Computed values

[HSE06 on r2SCAN geometries] amorphous InGaZnO4 of low density (4.75 g/cm³), Zn atom (bonded to 3 O; 3.08 Å from the defect) at an O vacancy (charge +2; the missing O was bonded to 3 In; nearest metals In at 2.4 Å, In at 2.6 Å, In at 2.9 Å, Zn at 3.1 Å and In at 4.0 Å) (remark: such values missed their lab check; a learned potential made the glass): ⁶⁷Zn C_Q = 53.0 MHz